Within r2SCAN+rVV10, P21/c ZrO2 (epitaxially strained to the (101) plane of the polar phase at -1% biaxial strain, in its own lowest-energy orientation) (remark: not checked against measurements; the monoclinic phase is strongly distorted) is found to have a relative energy with respect to the ferroelectric Pca2_1 film of 56.7 meV per formula unit.

Within HSE06 on r2SCAN+rVV10 geometries, monoclinic ZrO2, space group P21/c, with Ce substituted on 6.25% of the cation sublattice (ε_xx = ε_yy = +2% referred to the polar phase's (001) plane, this phase's own lowest-energy orientation, one SQS realization, Zr30Ce2O64) (remark: not checked against measurements) is found to have a relative energy with respect to the ferroelectric Pca2_1 film of -88.7 meV per formula unit.

tetragonal ZrO2:La,Ta (P42/nmc, 6.25% La and 6.25% Ta relative to all cations) (ε_xx = ε_yy = 0% referred to the polar phase's (001) plane, this phase's own lowest-energy orientation, one SQS realization, Zr28La2Ta2O64) was studied in r²SCAN (remark: the same calculation in r2SCAN+rVV10 missed its lab check), where its relative energy with respect to the ferroelectric Pca2_1 film equals 11.5 meV per formula unit.

Within HSE06 on r2SCAN+rVV10 geometries, Pca2₁ Hf0.5Zr0.5O2 with 3.12% Mg on cation sites, compensated by vacancies on 1.56% of O sites (ε_xx = ε_yy = +1% referred to the polar phase's (001) plane, this phase's own lowest-energy orientation, one SQS realization, Zr16Hf15MgO63) (remark: not checked against measurements) is found to have a relative energy with respect to the ferroelectric Pca2_1 film of -4.4 meV per formula unit.

Within HSE06 on r2SCAN+rVV10 geometries, polar orthorhombic (Pca21) Hf0.5Zr0.5O2 with Sr on 3.12% of the cation sites and compensating vacancies on 1.56% of the O sites (clamped to the polar phase's (001) plane at 0% biaxial strain, in its own lowest orientation, one quasi-random Zr16Hf15SrO63 cell) (remark: not checked against measurements) is found to have a relative energy with respect to the ferroelectric Pca2_1 film of 0.0 meV per formula unit.

Within r2SCAN+rVV10, tetragonal (P42/nmc) HfO2:Be with Be at a cation-site fraction of 3.12% and compensating V_O at an O-site fraction of 1.56% (ε_xx = ε_yy = +2% referred to the polar phase's (111) plane, this phase's own lowest-energy orientation, one SQS realization, Hf31BeO63) (remark: this method missed its lab check; the tetragonal cell is distorted, and is tetragonal only on average) is found to have a relative energy with respect to the ferroelectric Pca2_1 film of 9.0 meV per formula unit.

Ba-doped antipolar orthorhombic Pbca Hf0.5Zr0.5O2 with 3.12% Ba on the cation sites and 1.56% charge-compensating O vacancies on the O sites (ε_xx = ε_yy = +3% referred to the polar phase's (001) plane, this phase's own lowest-energy orientation, one SQS realization, Zr16Hf15BaO63) was studied in LDA (remark: not checked against measurements), where its relative energy with respect to the ferroelectric Pca2_1 film equals -40.6 meV per formula unit.

Gd-doped antipolar orthorhombic Pbca HfO2 with 6.25% Gd on the cation sites and 1.56% charge-compensating O vacancies on the O sites (ε_xx = ε_yy = +2% referred to the polar phase's (111) plane, this phase's own lowest-energy orientation, one SQS realization, Hf30Gd2O63) was studied in HSE06 on r2SCAN+rVV10 geometries (remark: not checked against measurements), where its relative energy with respect to the ferroelectric Pca2_1 film equals -8.1 meV per formula unit.

Within r²SCAN, tetragonal (P42/nmc) HfO2:La with La at a cation-site fraction of 6.25% and compensating V_O at an O-site fraction of 1.56% (ε_xx = ε_yy = +2% referred to the polar phase's (111) plane, this phase's own lowest-energy orientation, one SQS realization, Hf30La2O63) (remark: the same calculation in r2SCAN+rVV10 missed its lab check; the tetragonal cell is distorted, and is tetragonal only on average) is found to have a relative energy with respect to the ferroelectric Pca2_1 film of 12.4 meV per formula unit.

HfO2, tetragonal, S.G. P42/nmc, 6.25% of cation sites occupied by Ti (ε_xx = ε_yy = 0% referred to the polar phase's (001) plane, this phase's own lowest-energy orientation, one SQS realization, Hf30Ti2O64) was studied in r2SCAN+rVV10 (remark: this method missed its lab check; the tetragonal cell is distorted, and is tetragonal only on average), where its relative energy with respect to the ferroelectric Pca2_1 film equals 58.9 meV per formula unit.

Zn-doped antipolar orthorhombic Pbca ZrO2 with 3.12% Zn on the cation sites and 1.56% charge-compensating O vacancies on the O sites (ε_xx = ε_yy = +2% referred to the polar phase's (111) plane, this phase's own lowest-energy orientation, one SQS realization, Zr31ZnO63) was studied in HSE06 on r2SCAN+rVV10 geometries (remark: not checked against measurements), where its relative energy with respect to the ferroelectric Pca2_1 film equals 13.1 meV per formula unit.

Ga-doped antipolar orthorhombic Pbca Hf0.5Zr0.5O2 with 12.5% Ga on the cation sites and 3.12% charge-compensating O vacancies on the O sites (ε_xx = ε_yy = -2% referred to the polar phase's (001) plane, this phase's own lowest-energy orientation, one SQS realization, Hf14Zr14Ga4O62) was studied in HSE06 on r2SCAN+rVV10 geometries (remark: not checked against measurements), where its relative energy with respect to the ferroelectric Pca2_1 film equals 2.9 meV per formula unit.

Pbca-Hf0.5Zr0.5O2 (antipolar orthorhombic polymorph) (ε_xx = ε_yy = +1% referred to the polar phase's (011) plane, this phase's own lowest-energy orientation, one SQS realization, Hf16Zr16O64) was studied in r²SCAN (remark: not checked against measurements), where its relative energy with respect to the ferroelectric Pca2_1 film equals -6.6 meV per formula unit.

ferroelectric Pca21-phase ZrO2 with uncompensated V_O (3.12% of O sites) (epitaxially constrained to the polar phase's -2% biaxially strained (001) plane, in its own most stable orientation, Zr32O62 cell) was studied in PBEsol (remark: not checked against measurements), where its relative energy with respect to the ferroelectric Pca2_1 film equals -19.2 meV per formula unit.

tetragonal (P42/nmc) HfO2 with N on 3.12% of the anion sites and compensating vacancies on 1.56% of the O sites (clamped to the polar phase's (111) plane at -2% biaxial strain, in its own lowest orientation, Hf32O61N2 cell) was studied in LDA (remark: the same calculation in r2SCAN+rVV10 missed its lab check; the tetragonal cell is distorted, and is tetragonal only on average), where its relative energy with respect to the ferroelectric Pca2_1 film equals 21.3 meV per formula unit.

Within LDA, antipolar o-Hf0.5Zr0.5O2 (Pbca) with Ce substituted at 12.5% of the cation sites (ε_xx = ε_yy = -2% referred to the polar phase's (111) plane, this phase's own lowest-energy orientation, one SQS realization, Hf14Zr14Ce4O64) (remark: not checked against measurements) is found to have a relative energy with respect to the ferroelectric Pca2_1 film of -9.4 meV per formula unit.

antipolar orthorhombic (Pbca) Hf0.5Zr0.5O2 with La on 6.25% of the cation sites and Ta on 6.25% of the cation sites (clamped to the polar phase's (001) plane at -2% biaxial strain, in its own lowest orientation, one quasi-random Hf14Zr14La2Ta2O64 cell) was studied in LDA (remark: not checked against measurements), where its relative energy with respect to the ferroelectric Pca2_1 film equals -45.1 meV per formula unit.

Ba-doped monoclinic HfO2 (P21/c) with Ba on 6.25% of cation sites and charge-compensating vacancies on 3.12% of O sites (ε_xx = ε_yy = 0% referred to the polar phase's (001) plane, this phase's own lowest-energy orientation, one SQS realization, Hf30Ba2O62) was studied in LDA (remark: not checked against measurements), where its relative energy with respect to the ferroelectric Pca2_1 film equals 23.7 meV per formula unit.

Within r²SCAN, antipolar orthorhombic Pbca HfO2 with cation fractions of 6.25% yttrium and 6.25% niobium (ε_xx = ε_yy = 0% referred to the polar phase's (001) plane, this phase's own lowest-energy orientation, one SQS realization, Hf28Y2Nb2O64) (remark: not checked against measurements) is found to have a relative energy with respect to the ferroelectric Pca2_1 film of -11.9 meV per formula unit.

Pca2₁ Hf0.5Zr0.5O2 with 12.5% Gd on cation sites, compensated by vacancies on 3.12% of O sites (ε_xx = ε_yy = +2% referred to the polar phase's (001) plane, this phase's own lowest-energy orientation, one SQS realization, Hf14Zr14Gd4O62) was studied in r2SCAN+rVV10 (remark: not checked against measurements), where its relative energy with respect to the ferroelectric Pca2_1 film equals -16.4 meV per formula unit.

Within LDA, Al/Ta co-doped orthorhombic Pbcn HfO2 with 6.25% Al and 6.25% Ta on the cation sites (ε_xx = ε_yy = 0% referred to the polar phase's (001) plane, this phase's own lowest-energy orientation, one SQS realization, Hf28Al2Ta2O64) (remark: not checked against measurements) is found to have a relative energy with respect to the ferroelectric Pca2_1 film of 103.1 meV per formula unit.

centrosymmetric orthorhombic (Pbcn) Hf0.5Zr0.5O2 with Ti dopants on 12.5% of the metal sites (ε_xx = ε_yy = -2% referred to the polar phase's (001) plane, this phase's own lowest-energy orientation, one SQS realization, Hf14Zr14Ti4O64) was studied in r²SCAN (remark: not checked against measurements), where its relative energy with respect to the ferroelectric Pca2_1 film equals -27.3 meV per formula unit.

Within r2SCAN+rVV10, Er-doped antipolar orthorhombic Pbca HfO2 with 6.25% Er on the cation sites and 1.56% charge-compensating O vacancies on the O sites (ε_xx = ε_yy = -2% referred to the polar phase's (111) plane, this phase's own lowest-energy orientation, one SQS realization, Hf30Er2O63) (remark: not checked against measurements) is found to have a relative energy with respect to the ferroelectric Pca2_1 film of -17.8 meV per formula unit.

tetragonal (P42/nmc) ZrO2 with La on 6.25% of the cation sites and compensating vacancies on 1.56% of the O sites (clamped to the polar phase's (111) plane at -1% biaxial strain, in its own lowest orientation, one quasi-random Zr30La2O63 cell) was studied in HSE06 on r2SCAN+rVV10 geometries (remark: the same calculation in r2SCAN+rVV10 missed its lab check), where its relative energy with respect to the ferroelectric Pca2_1 film equals -3.2 meV per formula unit.

monoclinic P21/c Hf0.5Zr0.5O2 co-doped with Y (6.25%) and Ta (6.25%) on the cation sublattice (ε_xx = ε_yy = -2% referred to the polar phase's (001) plane, this phase's own lowest-energy orientation, one SQS realization, Hf14Zr14Y2Ta2O64) was studied in HSE06 on r2SCAN+rVV10 geometries (remark: not checked against measurements), where its relative energy with respect to the ferroelectric Pca2_1 film equals -45.5 meV per formula unit.

Within r2SCAN+rVV10, antipolar orthorhombic (Pbca) Hf0.5Zr0.5O2 with Y on 12.5% of the cation sites and compensating vacancies on 3.12% of the O sites (clamped to the polar phase's (001) plane at 0% biaxial strain, in its own lowest orientation, one quasi-random Hf14Zr14Y4O62 cell) (remark: not checked against measurements) is found to have a relative energy with respect to the ferroelectric Pca2_1 film of -1.5 meV per formula unit.

Within PBEsol, Pca2₁ HfO2 with 6.25% Y on cation sites, compensated by vacancies on 1.56% of O sites (ε_xx = ε_yy = -1% referred to the polar phase's (111) plane, this phase's own lowest-energy orientation, one SQS realization, Hf30Y2O63) (remark: not checked against measurements) is found to have a relative energy with respect to the ferroelectric Pca2_1 film of -0.2 meV per formula unit.

tetragonal (P42/nmc) Hf0.5Zr0.5O2:Sc with Sc at a cation-site fraction of 12.5% and compensating V_O at an O-site fraction of 3.12% (ε_xx = ε_yy = -2% referred to the polar phase's (001) plane, this phase's own lowest-energy orientation, one SQS realization, Hf14Zr14Sc4O62) was studied in r²SCAN (remark: the same calculation in r2SCAN+rVV10 missed its lab check; the polar phase is strongly distorted; the tetragonal cell has distorted in this method), where its relative energy with respect to the ferroelectric Pca2_1 film equals -6.4 meV per formula unit.

Within LDA, antipolar orthorhombic (Pbca) ZrO2 with Er on 6.25% of the cation sites and compensating vacancies on 1.56% of the O sites (clamped to the polar phase's (001) plane at +2% biaxial strain, in its own lowest orientation, one quasi-random Zr30Er2O63 cell) (remark: not checked against measurements) is found to have a relative energy with respect to the ferroelectric Pca2_1 film of -20.3 meV per formula unit.

monoclinic (P21/c) ZrO2 with Nd on 6.25% of the cation sites and compensating vacancies on 1.56% of the O sites (clamped to the polar phase's (111) plane at +2% biaxial strain, in its own lowest orientation, one quasi-random Zr30Nd2O63 cell) was studied in r2SCAN+rVV10 (remark: not checked against measurements), where its relative energy with respect to the ferroelectric Pca2_1 film equals -2.6 meV per formula unit.

Within LDA, Mg-doped monoclinic Hf0.5Zr0.5O2 (P21/c) with Mg on 6.25% of cation sites and charge-compensating vacancies on 3.12% of O sites (ε_xx = ε_yy = -2% referred to the polar phase's (001) plane, this phase's own lowest-energy orientation, one SQS realization, Hf15Zr15Mg2O62) (remark: not checked against measurements) is found to have a relative energy with respect to the ferroelectric Pca2_1 film of -29.3 meV per formula unit.

Within LDA, antipolar o-HfO2 (Pbca) with Ce substituted at 12.5% of the cation sites (ε_xx = ε_yy = -2% referred to the polar phase's (001) plane, this phase's own lowest-energy orientation, one SQS realization, Hf28Ce4O64) (remark: not checked against measurements) is found to have a relative energy with respect to the ferroelectric Pca2_1 film of -37.4 meV per formula unit.